Computed values

Q: What does r²SCAN+rVV10 on rescaled rev-vdW-DF2 geometries give for Ti in place of one Rh atom 0.8 Å below the Si-terminated MnP-type RhSi(011) surface (axes b < a < c) (remark: the same calculation in rev-vdW-DF2 missed its lab check on pure metals)?
A: The substitutional energy of Ti at the Rh site (μ_Ti and μ_Rh from the pure solids) is 1.10 eV and the energy change on moving the impurity to this site from an equivalent site 3.3 Å below the surface is 0.22 eV.

Q: What does r²SCAN+rVV10 give for the band of the rock of CH3 bonded to N (the 2nd highest in wavenumber of 3 such; 3 modes per cell) at the reacting site after the step Ge-H* + Hf(NMe2)4 → Ge-Hf(NMe2)3* + HNMe2 on H–Ge(100)(2×1) with one Ge–H bond per dimer atom (1.3 nm² supercell) (remark: the product may have lower forms)?
A: The ν̃_harm of the band's lowest-wavenumber component is 1145 cm^-1 and the max. harmonic freq. in the band is 1150 cm^-1.

Q: What does RPBE//r²SCAN+rVV10 give for the etch step *IrBr + *Br → IrBr2(g) (the Ir is an adatom, and takes Br from the terrace) on Ir(111) whose terrace holds 3.9 Br atoms per nm² (surface unit cell of 1.02 nm²) (remark: not checked against measurements; its electronic state is in doubt; the open-shell product is less sure)?
A: The net reaction energy after product desorption is 2.96 eV and the energy to desorb the gaseous product is 3.13 eV.

Q: What does harmonic transition-state theory on r²SCAN+rVV10//rev-vdW-DF2 give for Ta(C₂H₅)Cl₄(a) → TaCl₄(a) + C₂H₅(a) at the Al-terminated Al₃Ta(110) surface (remark: the same calculation in rev-vdW-DF2 missed its lab check on barriers; the program warned about an electronic state)?
A: The log10 of the reverse reaction rate per site in s⁻¹ at unit coverages and 300 °C is -0.2.

Task: estimate the r²SCAN+rVV10 result for a C atom (in C11H22HfN3; bonded to H and 2 C, and to Al and Ru of the surface) of reacted HfCp(NMe2)3 (split into C11H22HfN3 (on Al and Ru) and H (on Ru)) on bare RuAl(110) (coverage 1.00 per nm²) (remark: other products may be lower).
Answer: d_C-H 1.13 angstrom, min. C-C bond distance 1.45 angstrom, upper end of the C–C bond-length range 1.49 angstrom, C–Al bond length to the surface 2.15 angstrom, C–Ru bond length to the surface 2.44 angstrom and height along the surface normal, measured from the adsorbate-free slab's topmost heavy atom 1.7 angstrom

Q: What does RPBE give for Mo at the (213̄1) twin boundary in hcp Ru (1 solute atom per 0.93 nm²) (remark: only its sign in r2SCAN was checked against measurements)?
A: The ΔW_sep per solute atom (Rice-Wang), solute at the most stable site of either fracture surface, negative for embrittlement is -0.06 eV.

Q: What does transition-state theory on r²SCAN+rVV10 give for bis(cyclopentadienyl)ruthenium adsorbed on Si(100)-(2×1) with two H per dimer, one on each dimer atom (1.18 nm² surface unit cell) (remark: not checked against measurements)?
A: The activation energy of non-dissociative desorption at 250 °C (Arrhenius) is 0.45 eV, the log10 of the prefactor of molecular desorption in s⁻¹ at 250 °C is 16.3, the log10(k_des/s⁻¹) for molecular desorption at 150 °C is 10.9, the log10(k_des/s⁻¹) for molecular desorption at 250 °C is 11.9, the log10(k_des/s⁻¹) for molecular desorption at 350 °C is 12.6 and the log10(k_des/s⁻¹) for molecular desorption at 450 °C is 13.1.

Task: estimate the r²SCAN+rVV10 result for the reaction Zr* + F* + H(Me2amd)(g) → Zr(Me2amd)* + HF(g) (Me2amd = N,N'-dimethylacetamidinate) at a top Zr atom (originally bonded to 6 F) on (1̄11) surface of β-ZrF₄ (surface unit cell of 1.80 nm²) (remark: not checked against measurements).
Answer: energy change on ligand uptake -0.19 eV

Q: What does r2SCAN meta-GGA give for an O atom (bonded to 1 In, 1 Ga and 2 Zn; to 2 In, 1 Ga and 1 Zn without the defect; 2.69 Å from the defect) at interstitial H (charge -1; as a hydroxyl; nearest metals Zn at 2.4 Å, Ga at 2.7 Å, In at 2.8 Å, In at 2.9 Å and Zn at 3.3 Å) in a-InGaZnO₄ (remark: such values missed their lab check; a learned potential made the glass; metals trap two of the electrons, and in HSE06 such forms are almost never as stable as charge +1; includes a lasting rearrangement of the glass)?
A: The ¹⁷O quadrupole coupling C_Q (eQV_zz/h) is -3.04 MHz and the asymmetry parameter of the nuclear quadrupole interaction is 0.29.

Task: estimate the r²SCAN+rVV10//rev-vdW-DF2 result for CH₃CCCCH₂* → CH₂CCCCH₂* + H* on Co/Si-terminated CoSi₂(110) (remark: not checked against measurements).
Answer: reaction energy with each species adsorbed separately 0.30 eV

Q: What does r2SCAN meta-GGA give for an In atom (bonded to 5 O and 1 H; to 5 O without the defect; 1.88 Å from the defect) at interstitial H (charge -1; as H on metal; nearest metals In at 1.9 Å, In at 1.9 Å, Ga at 2.7 Å, Ga at 2.8 Å and Ga at 3.3 Å) in amorphous In-Ga oxide (In:Ga = 1:2) (remark: such values missed their lab check, which had only other elements; a learned potential made the glass; usually not the lowest form at this charge)?
A: The indium-115 quadrupolar coupling C_Q is 227 MHz and the asymmetry parameter of the nuclear quadrupole interaction is 0.64.

Task: estimate the rev-vdW-DF2//r²SCAN+rVV10 result for the reaction [C4H4N]* + MoCl5 → Cl* + [C4H4N]MoCl4 at a full inhibitor layer of pyrrole (bound by pyrrole + OH* → C4H4N* + H2O; 2.7 per nm²), less one molecule per cell, on amorphous Al₂O₃ surface bearing 7.2 OH groups per nm² (1.11 nm² surface unit cell) (remark: not checked against measurements; in the adsorbed product the ligand only bridges to the surface; one patch of a glass that a learned potential made; the slab has a lower form).
Answer: reaction energy to the adsorbed products, relative to the separated reactants -1.02 eV

Task: estimate the PBEsol ΔSCF on r²SCAN+rVV10 geometries result for a C atom (in C2F3O2; bonded to 3 F and C) of the adsorbed product of the step OH* + CF3COOH → O2CCF3* + H2O on amorphous SiO2 with 4.1 OH per nm² (coverage 0.69 per nm²) (remark: its lab check passed, but had no case like this; one small patch, and a learned potential made the glass; the surface is metastable, as it has a lower form; the product may have lower forms).
Answer: carbon 1s ionisation energy referred to the adsorbate-free surface's vacuum level after calibration against a single measured line 298.22 eV

Q: What does GGA-PBEsol give for vacancy-compensated Be-doped Pca2₁ HfO₂, Be on 9.38% of cation sites and vacancies on 4.69% of O sites (stress-free, single Hf₂₉Be₃O₆₁ special quasirandom structure, collective polarization reversal through the Pbcm intermediate with oxygen crossing the cation planes) (remark: not checked against measurements; the polar phase is strongly distorted; a more distorted form of the stress-free polar phase is lower; includes an atom's hop to another site)?
A: The activation barrier for ferroelectric switching is 132.2 meV per formula unit, the ΔE between final and initial polarization states, E_final − E_initial, with dopants kept on their original sites is 19.0 meV per formula unit and the Ps = ΔP/2 along the c axis is 74.0 μC/cm2.

Task: estimate the r2SCAN meta-GGA result for a rhodium substitutional on silicon in beta-silicon nitride (net magnetization 0 μB (q = -3), 1 μB (q = -4)) (remark: one charge is never the lowest (negative U); the spin is unsure; an unsure charge correction; such values missed their lab check).
Answer: E_rel (q = -3, from the q = -4 geometry) 1.05 eV, SHR in charge state -3, from the geometry of charge state -4 29, effective harmonic phonon energy of the q = -3 potential energy curve in the -3/-4 configuration coordinate diagram 31 meV, E_rel (q = -4, from the q = -3 geometry) 0.94 eV, SHR in charge state -4, from the geometry of charge state -3 28 and effective harmonic phonon energy of the q = -4 potential energy curve in the -3/-4 configuration coordinate diagram 28 meV

Task: estimate the r²SCAN+rVV10 result for α-PbO₂-type TiO₂ with 1 Zr substituted for Ti per 8 formula units (C2 symmetry, relaxed to zero stress) (remark: not checked against measurements; the α-PbO2-type cell's phonons weren't tested).
Answer: shortest cell length 4.603 angstrom, second-longest unit-cell edge 4.920 angstrom, longest unit-cell edge 5.519 angstrom, cell volume per formula unit 31.25 Å^3 and maximum ionic displacement relative to the ideal sites 0.19 angstrom

Task: estimate the r²SCAN+rVV10 result for an isolated slab with 8 metal-atom layers built from bulk ferroelectric Pca21 ZrO₂ in the (011) orientation (polar axis along c, 3 O per surface replaced by 2 F each, per 38 Å² cell) (remark: not checked against measurements).
Answer: energy of the parent bulk crystal relative to the bulk monoclinic (P21/c) phase 34.8 meV per cation and E_vac at the face with positive polarisation charge referenced to E_vac at the face with negative polarisation charge -1.73 eV

Q: What does r2SCAN meta-GGA give for Sc-substituted wurtzite AlN (16.7% cation-site substitution) ((0001)-oriented film at -2% epitaxial strain, biaxial, one Al₄₀Sc₈N₄₈ special quasirandom structure, uniform switching through the hexagonal layered (h-BN-type) phase) (remark: not checked against measurements)?
A: The activation barrier for ferroelectric switching is 497.4 meV per formula unit and the ΔE between final and initial polarization states, E_final − E_initial, with dopants kept on their original sites is 1.4 meV per formula unit.

Q: What does r2SCAN meta-GGA give for a silicon substitutional on gallium in wurtzite gallium(III) nitride (No. 186) (charge +1, C3v symmetry, local vibrational mode: the highest of 5, 2-fold degenerate) (remark: may lie within the host's longitudinal optical band)?
A: The ²⁸Si→³⁰Si isotope shift of the harmonic frequency for the defect's Si atom is -6.8 cm^-1.

Q: What does RPBE//rev-vdW-DF2 give for the reaction CHNH2* → NH2* + CH* on Mo(110) (remark: not checked against measurements)?
A: The reaction energy with each species adsorbed separately is -1.33 eV.

Task: estimate the harmonic transition-state theory on r²SCAN+rVV10//rev-vdW-DF2 result for the reaction AlCl3* + CoCl2* → AlCl4* + CoCl* on Al/Co-terminated CoAl(110) (remark: the same calculation in rev-vdW-DF2 missed its lab check on barriers; the energy of spin polarization is rev-vdW-DF2's; may be too high, as its change with spin is borrowed; only an estimate, as no saddle converged; the slab's lower magnetic state isn't used).
Answer: log10 of the forward rate constant in site⁻¹ s⁻¹ at 200 °C and unit coverages 0.0, log10 of the forward rate constant in site⁻¹ s⁻¹ at 300 °C and unit coverages 2.1 and log10 of the forward rate constant in site⁻¹ s⁻¹ at 400 °C and unit coverages 3.6

Task: estimate the RPBE result for substitutional chromium in fcc elemental silver.
Answer: m_loc (solute) 4.0 μ_B and change in total magnetic moment due to the defect 4.3 μ_B

Q: What does RPBE give for carbon at an interstitial site in dinickel silicide (No. 62) (remark: not checked against measurements)?
A: The ΔEf relative to the most stable C site (Ni-rich limit set by E_f = 0 for a native defect) is 0.75 eV, the ΔEf relative to the most stable C site (Si-rich limit set by E_f = 0 for a native defect) is 0.16 eV and the defect formation energy relative to the lowest-energy C site, with chemical potentials halfway between their extremes is 0.00 eV.

Q: What does r²SCAN-D4/SMD//B3LYP-D4 with no outer waters and a literature proton hydration energy give for the dissociation of aqueous [In(NO₃)(H₂O)₅]²⁺ into [In(NO₃)(OH)(H₂O)₄]⁺ and H⁺ (ligand, in any protonation state: nitrate) (remark: the same calculation in ωB97M-V/SMD missed its lab check; the method's mean absolute error on like measurements is 4.0 log units)?
A: The pK_a at 25 °C is -0.1.